Simulation summary

When an Irᵢ center in 4H-silicon carbide (4H polytype, charge -1, atom: Ir with 4 C at 2.02 to 2.24 Å and 6 Si at 2.15 to 2.59 Å, part of the defect) is calculated with r2SCAN ΔSCF (remark: such values missed their lab check, which had only other elements; the frozen core may make Ir's shifts too large), the core-level Ir 4f binding-energy shift (relative to Ir on Si's site at charge +1) is -2.65 eV, the initial-state part of the Ir 4f shift (relative to Ir on Si's site at charge +1) is -2.62 eV and the final-state (screening) part of the Ir 4f shift (relative to Ir on Si's site at charge +1) is -0.03 eV.